First-principles data

When H2SiO (R-3) is calculated with r2SCAN+D4, the computed E_g^dir is 5.84 eV.